Computed values

optB88-vdW on rev-vdW-DF2 geometries gives an ordered monolayer of the phosphonic acid C10H6F17O3P (R-PO(OH)2 → RPO3H* + ½ H2, R = 1H,1H,2H,2H-perfluorodecyl) on bare Cu(100) (2.63 molecules per nm², 1 per cell) (remark: not checked against measurements; noisy by about 0.05 eV) a work function of the uncoated surface of 4.83 eV.